Relaxed structures from a DFT study of interstitial C near the interface of amorphous HfO2 on amorphous InGaZn4O7

They can include metastable forms and reference structures, such as a clean host or a free molecule. Learned potentials proposed many of the starting structures, and made any amorphous part.

A periodic cell (CGa22Hf80In22O314Zn88, charge +3, net moment 1 μB), relaxed in HSE06:
527
Lattice="11 11 0 -11 11 0 0 0 26.5684" pbc="T T T"
O -6.626 8.642 0.009
O 4.386 8.721 0.122
O 0.125 7.245 0.618
O 2.951 17.462 0.577
O -0.081 18.172 0.571
O 2.925 6.546 0.659
In 1.475 2.477 0.804
Zn 1.97 8.256 0.846
O 6.753 9.109 0.85
In 1.294 13.689 0.795
O -4.298 8.987 0.917
O -1.394 9.516 0.934
Zn -0.117 10.968 0.888
O -1.336 20.525 0.857
O 1.685 10.091 0.999
Zn 0.108 21.796 1.016
Zn -3.734 7.135 1.105
Zn -3.721 18.158 1.093
O 1.249 4.446 1.336
O -4.873 5.568 1.299
Zn -8.16 8.369 1.302
O -9.145 9.984 1.277
O -4.942 16.626 1.342
Zn 5.847 12.867 1.445
In 8.005 10.628 1.515
O -5.821 11.04 1.485
Zn 3.208 11.245 1.492
Zn -5.236 12.911 1.489
O 1.245 15.608 1.456
In -3.146 10.56 1.608
Zn 5.147 9.171 1.905
Zn 4.348 16.956 1.94
O -0.214 1.59 1.962
Zn 4.235 5.802 1.958
O -0.3 12.675 1.955
Zn -7.692 11.033 2.063
O 7.73 12.627 2.078
Zn -0.968 7.967 2.205
Zn -0.867 18.952 2.218
O 5.027 11.079 2.31
O -3.357 12.496 2.334
O 2.49 12.847 2.334
O -8.454 12.792 2.436
Zn -5.529 9.196 2.508
O -2.139 4.204 2.649
O 5.266 14.338 2.558
O -5.822 14.412 2.599
Ga -1.761 2.438 2.682
Zn -4.146 4.393 2.685
O -2.261 15.156 2.734
O -2.662 7.252 2.804
O -6.813 7.813 2.754
Ga -1.846 13.399 2.788
Zn -4.23 15.479 2.788
O -2.653 18.252 2.774
Zn 1.128 5.007 3.104
O 4.729 7.696 3.091
Zn 1.404 16.231 3.231
O 3.117 5.362 3.495
O -3.992 9.972 3.582
O 7.729 10.385 3.629
Zn 0.88 12.812 3.643
O 3.373 16.464 3.627
Zn 0.829 1.657 3.696
O -0.009 6.448 3.719
In 3.615 14.175 3.67
O 0.035 17.516 3.712
In -7.456 14.117 3.754
O -0.805 9.155 3.929
O -7.001 10.503 3.911
O -0.721 20.164 3.899
Zn 5.958 11.25 4.139
In -2.083 5.701 4.155
In -2.032 16.708 4.168
O 1.508 3.429 4.349
C 5.118 7.817 4.298
Zn 8.127 8.58 4.302
O -1.21 1.863 4.415
Zn -5.264 11.253 4.393
O 1.643 14.492 4.359
Zn -2.89 8.671 4.465
Zn 9.497 10.909 4.492
O -1.124 12.859 4.477
Ga 3.653 18.14 4.463
O -4.009 4.836 4.618
O 2.097 8.21 4.553
O 2.187 19.343 4.631
O 5.853 8.761 4.672
Zn -0.934 10.933 4.743
O -4.028 15.973 4.71
Ga 0.259 7.927 4.799
Ga 0.383 18.982 4.801
Ga 2.909 6.543 4.874
O 4.912 12.991 4.926
O 1.207 11.261 5.04
Ga -8.244 10.05 5.145
Ga 2.696 9.963 5.125
O -9.607 11.356 5.087
O -6.093 13.095 5.05
O 4.705 6.983 5.194
Zn 6.212 14.33 5.471
Zn -4.768 14.426 5.509
O -5.985 7.421 5.643
O -2.815 7.171 5.68
O -2.743 18.206 5.7
Zn 0.791 4.453 5.867
O -1.127 4.886 5.893
Zn 0.98 15.604 5.9
O -1.017 15.912 5.856
Zn -1.584 2.967 6.055
Zn -4.584 6.114 6.07
O -2.141 10.371 6.132
Zn -1.493 14.025 6.109
O 6.033 10.925 6.235
O 2.177 5.761 6.345
O 8.986 10.591 6.308
O -5.009 10.864 6.354
O 2.212 16.962 6.447
Zn -4.429 17.173 6.402
O 0 7.841 6.603
Ga 1.149 12.294 6.618
O 0.044 18.923 6.603
Ga 1.168 1.278 6.657
Zn 5.413 9.131 6.743
Zn 4.619 12.258 6.698
O -3.291 13.404 6.731
Zn -5.688 8.991 6.77
O 3.406 9.509 6.788
Zn -6.383 12.255 6.796
O 7.648 13.437 6.771
O -7.635 9.674 6.862
Ga -3.35 11.492 6.948
O 0.417 13.932 6.905
O 5.314 15.491 6.891
O 0.297 2.855 6.957
Ga 7.623 11.546 6.995
O -5.668 15.539 6.978
In -1.655 6.53 7.341
In -1.489 17.529 7.305
Zn -0.857 9.543 7.415
O 2.812 12.062 7.358
Zn -0.82 20.548 7.392
O -8.181 12.225 7.494
Zn 3.644 16.218 7.51
Zn 3.631 5.12 7.628
O 0.081 11.263 7.705
Zn 1.823 18.425 7.72
O 5.921 7.65 7.84
O -10.65 11.109 7.817
Zn 1.492 7.278 7.946
O -3.397 5.481 8.026
O -3.243 16.387 8.009
O -4.694 8.318 8.352
Ga 2.671 10.367 8.412
In -4.389 14.577 8.431
In 6.524 14.616 8.432
Ga -8.398 10.433 8.468
O 5.218 12.937 8.469
O -5.757 12.992 8.517
Zn 0.589 3.844 8.718
O -0.154 5.692 8.675
Zn 0.677 14.867 8.696
O -0.218 16.605 8.715
O 3.209 6.723 8.778
O -1.637 8.35 8.774
O 1.389 9.064 8.809
O -3.32 11.227 8.752
O 7.574 11.175 8.779
O -1.626 19.372 8.805
O 2.63 15.066 8.935
O 3.513 17.818 8.9
O 1.554 19.948 8.92
O 2.542 4.052 8.993
Zn -7.697 13.276 9.246
Zn 3.333 13.276 9.205
Zn 4.482 8.141 9.271
Ga 0.288 11.903 9.431
Ga 0.248 0.889 9.487
Zn -6.405 8.335 9.465
O 4.215 10.096 9.508
In -4.192 17.424 9.524
In -4.291 6.427 9.629
O -6.83 10.234 9.604
Zn 5.722 11.436 9.631
Zn -5.269 11.489 9.615
O -0.349 2.552 9.819
In -3.329 9.308 9.812
O 2.092 11.687 9.793
O -0.235 13.578 9.813
O -8.973 11.702 9.924
In 7.942 9.447 9.986
O 5.36 15.84 10.043
O -5.634 15.937 10.05
Ga -0.686 5.963 10.43
In -0.081 8.992 10.351
O 10.064 10.837 10.376
O -0.884 10.912 10.393
Zn -2.745 12.317 10.437
O -3.641 14.096 10.408
O 7.384 14.134 10.412
Ga -0.68 16.904 10.447
In 0.046 19.931 10.38
In 3.302 5.455 10.492
O 6.268 8.16 10.512
Zn 8.239 12.395 10.527
In 3.317 16.448 10.479
O -2.53 6.125 10.841
O -2.534 17.113 10.847
O -4.937 7.969 10.854
O 0.538 7.163 11.049
O 4.111 13.016 11.04
O -4.1 10.961 11.1
O -6.938 13.103 11.072
O 0.572 18.069 11.097
O 6.953 11.021 11.169
Zn -5.434 14.349 11.372
Zn 5.591 14.308 11.386
O 3.813 7.27 11.49
O -2.059 8.885 11.494
In -7.664 10.949 11.549
In 3.367 10.939 11.515
Zn -2.533 4.292 11.627
Zn -2.547 15.244 11.594
O -1.896 19.861 11.63
O -0.51 4.58 11.657
O -0.564 15.533 11.691
Zn -0.21 2.65 11.785
Zn -0.202 13.607 11.772
O 1.601 9.841 11.934
O -9.414 9.753 11.956
Zn 2.12 7.99 12.094
O 2.32 15.553 12.093
O 3.751 17.852 12.11
O 2.391 4.688 12.198
Ga 5.328 8.04 12.205
Zn 2.106 18.907 12.198
Zn -1.594 10.642 12.26
Zn 9.537 10.663 12.332
O -1.919 12.613 12.289
O 9.135 12.614 12.345
Zn 2.791 13.626 12.417
Zn -8.241 13.666 12.434
Zn -2.653 7.386 12.546
O 4.804 9.746 12.534
Zn -2.625 18.332 12.532
Ga -5.808 7.924 12.58
O -6.284 9.704 12.584
O 1.031 1.83 12.982
Zn -4.637 10.779 12.951
Zn 6.402 10.844 13.022
O 1.051 12.818 12.983
Zn 0.566 5.497 13.083
Zn 0.559 16.441 13.064
O 6.519 7.086 13.236
O -5.871 15.01 13.193
O 5.177 14.998 13.177
O -4.406 7.033 13.414
O -7.258 11.902 13.47
O 3.807 11.907 13.463
O -2.835 15.108 13.515
O -2.769 4.129 13.55
Zn 3.505 16.094 13.623
O 1.501 7.165 13.715
Zn -9.89 10.85 13.74
Zn 1.054 10.879 13.7
Zn 3.47 4.957 13.844
O -4.468 12.614 13.792
O 6.614 12.657 13.846
O 1.416 18.094 13.8
O -1.366 6.667 13.852
O -0.784 9.985 13.877
Ga -2.746 13.282 13.851
Ga 8.34 13.309 13.924
Zn -4.518 16.14 13.878
O -1.399 17.64 13.856
Zn -4.479 5.089 13.966
O -0.739 20.986 13.974
Zn -0.19 8.146 14.308
O -3.826 9.607 14.304
O 7.202 9.612 14.324
O 2.925 3.119 14.443
O 2.99 14.172 14.407
Zn -0.229 19.105 14.352
O -0.05 4.289 14.627
Zn -6.895 10.233 14.625
Zn 4.092 10.262 14.628
O -0.077 15.245 14.618
O -6.45 8.183 14.731
Hf -6.193 13.201 14.717
Hf 4.847 13.243 14.702
O 4.521 8.257 14.821
O -8.777 9.694 14.904
O 2.184 9.764 14.915
Hf 1.073 2.648 15.013
Hf 1.157 13.7 14.989
O -1.571 1.608 15.232
O -1.718 12.533 15.174
Hf -1.694 5.284 15.345
Hf -1.746 16.234 15.29
Hf 2.6 7.741 15.415
Hf -2.239 10.337 15.386
O 3.13 16.735 15.444
Hf 2.608 18.689 15.429
O 3.062 5.764 15.536
Hf -4.466 7.855 15.53
Hf 6.516 7.901 15.475
Hf 8.8 10.291 15.454
O -3.766 16.93 15.502
O -3.709 5.908 15.604
O -9.985 11.81 15.628
O 0.96 11.889 15.642
O -6.212 11.669 16.043
O 4.805 11.698 16.038
O 0.654 7.934 16.13
O -2.501 8.346 16.106
O -5.946 14.763 16.071
O 5.132 14.778 16.054
O -2.48 19.331 16.098
O -2.779 3.787 16.237
O -2.86 14.769 16.198
O 0.673 18.946 16.169
O 7.59 11.498 16.542
O -0.728 9.998 16.623
O -3.437 11.453 16.587
O 1.807 3.288 16.815
O 1.85 14.311 16.81
O -0.733 20.977 16.759
Hf -9.658 10.224 16.897
Hf 1.324 10.285 16.876
O -5.589 6.572 17.021
O 5.418 6.565 17.014
O -5.094 9.099 17.036
O 5.956 9.103 17.031
O -1.161 6.031 17.135
Hf 3.398 15.627 17.128
O -1.235 16.989 17.058
Hf 3.356 4.618 17.205
O -8.054 8.755 17.185
O 2.903 8.761 17.207
Hf -2.261 13.093 17.21
Hf 8.769 13.101 17.244
Hf -4.422 15.74 17.333
Hf -4.389 4.732 17.371
Hf -0.883 8.046 17.455
Hf -0.845 18.953 17.504
Hf -5.13 11.064 17.692
Hf 5.884 11.08 17.665
O -0.745 14.495 18.022
O -0.733 3.514 18.086
O -9.049 11.653 18.119
O 1.966 11.686 18.112
Hf -6.492 7.937 18.186
Hf 4.513 7.941 18.15
O -0.825 1.039 18.325
O -0.855 12.028 18.302
O -3.736 13.881 18.327
O 7.265 13.888 18.337
O 2.979 17.226 18.324
O 3.003 6.241 18.402
Hf 0.926 2.273 18.511
Hf 0.912 13.282 18.506
O -6.09 15.285 18.518
O 4.899 15.276 18.502
O 0.361 9.377 18.643
O -3.306 16.857 18.743
O 0.464 20.249 18.687
O -3.296 5.847 18.754
O -2.225 8.67 18.925
O 4.734 9.891 18.945
O -2.21 19.645 18.922
O -6.265 9.891 18.995
O 7.514 11.3 19.005
O -3.512 11.282 19.053
Hf -1.408 16.086 19.147
O 2.351 3.808 19.186
Hf -1.417 5.119 19.178
O -5.887 12.504 19.229
O 5.107 12.49 19.204
O 2.317 14.792 19.195
O 0.183 17.638 19.171
O 0.305 6.834 19.341
Hf -1.641 10.614 19.587
Hf 9.351 10.6 19.569
O -5.363 7.419 19.842
O 5.582 7.389 19.83
Hf 1.825 16.666 20.037
Hf 1.853 5.678 20.102
Hf -6.79 14.238 20.098
Hf 4.18 14.219 20.066
Hf -3.347 18.58 20.188
Hf -3.326 7.654 20.259
Hf -3.772 13.006 20.314
Hf 7.207 13.008 20.307
O -2.345 3.652 20.393
Hf 1.057 8.774 20.389
O -2.331 14.62 20.378
O 0.654 2.008 20.515
Hf 4.363 10.965 20.547
O 0.637 12.964 20.517
Hf 1.15 19.878 20.47
Hf -6.593 11.005 20.588
O 2.729 18.549 20.647
O -0.042 4.675 20.742
O 2.411 10.283 20.691
O -8.555 10.371 20.678
O -0.055 15.634 20.739
O 2.689 7.536 20.78
O 8.978 12.137 20.843
O -1.997 6.391 20.923
O -2.008 12.127 20.868
O -2.016 17.365 20.924
O -0.122 10.331 21.063
O -5.084 14.439 21.108
O 5.883 14.426 21.098
O -0.124 21.38 21.053
O -7.625 12.703 21.212
O 3.352 12.66 21.177
O 3.511 15.927 21.202
O 3.525 4.93 21.266
O -2.623 9.511 21.307
O 8.367 9.522 21.27
O 6.178 11.507 21.396
Hf -0.968 2.741 21.531
O -4.807 11.546 21.466
Hf -0.968 13.74 21.553
Hf -6.297 7.407 21.677
Hf 4.696 7.365 21.691
O 4.787 9.412 21.833
O -6.206 9.447 21.876
Hf -9.39 11.808 21.9
Hf 1.612 11.753 21.897
O -0.034 18.963 22.048
O -4.235 7.941 22.147
O -0.028 7.939 22.076
O 6.76 7.903 22.081
O 1.38 16.9 22.312
Hf -0.787 5.882 22.444
O 1.385 5.875 22.405
Hf -0.785 16.887 22.437
Hf 6.712 9.966 22.54
Hf -4.289 9.997 22.641
O -5.298 5.905 22.654
O 5.72 5.886 22.718
O 7.782 13.524 22.669
O -3.152 13.557 22.693
O 1.627 3.097 22.871
Hf -1.021 9.896 22.903
O 1.709 14.078 22.889
Hf 6.488 15.098 22.945
Hf -1.061 20.884 22.866
O -0.192 1.125 22.965
O -9.47 9.708 23.04
O -0.146 12.13 22.996
Hf -4.5 15.048 22.982
O 1.406 9.735 23.124
Hf 2.858 15.582 23.1
O -0.755 3.923 23.18
Hf 2.846 4.527 23.156
O -0.688 14.944 23.209
O -2.728 5.523 23.429
O 3.61 7.45 23.431
Hf 1.571 7.692 23.45
O 3.576 18.413 23.364
O -2.719 16.471 23.453
Hf 1.533 18.672 23.465
O -2.677 10.905 23.554
O 8.267 10.866 23.56
O -6.428 14.459 23.621
O 4.586 14.509 23.633
O -2.099 8.299 23.833
O 2.522 11.839 23.84
O -8.593 11.935 23.817
O -2.156 19.272 23.769
Hf -3.864 7.109 24.114
Hf -3.855 18.061 24.055
O 5.645 11.634 24.227
O -5.294 11.692 24.308
O 6.076 8.903 24.379
Hf 0.423 2.452 24.494
O -4.84 8.957 24.462
Hf 0.452 13.536 24.486
O -0.06 17.728 24.501
O 0.008 6.771 24.564
Hf -3.263 12.506 24.634
Hf 7.703 12.532 24.559
O 2.513 5.701 24.843
O 2.424 16.714 24.76
O -0.264 20.728 24.795
Zn -1.952 4.17 24.858
O -0.278 9.803 24.927
Hf -6.952 12.878 24.884
Hf 4.028 12.949 24.876
O 7.117 14.593 24.933
Zn -1.916 15.168 24.9
O -3.888 14.58 24.984
O -1.538 2.101 25.123
Hf -9.172 10.409 25.054
Hf 1.762 10.472 25.123
O -1.505 13.171 25.137
O -5.368 6.161 25.247
O 5.624 6.183 25.294
O 2.13 8.431 25.319
O 2.076 19.373 25.303
Hf -7.086 7.15 25.412
O 2.296 2.994 25.493
Hf 3.949 7.185 25.475
O 2.344 13.987 25.517
O -0.128 4.166 25.663
Hf -1.163 8.148 25.681
Hf -1.171 19.133 25.654
Hf 5.619 10.2 25.799
O -7.352 11.06 25.813
O -0.043 15.156 25.774
O -2.783 7.013 25.949
O -2.853 18.065 25.92
O 0.784 0.918 26.026
Hf -5.43 10.215 26.03
O 3.717 11.166 26.043
O 0.757 12.041 26.012
Hf 1.05 5.613 26.271
O -3.678 11.372 26.293
O 7.154 11.436 26.286
Zn -5.117 15.439 26.277
Zn 5.898 15.427 26.258
Hf 1.067 16.744 26.348
O 5.062 13.646 26.422
O -6.02 13.702 26.441
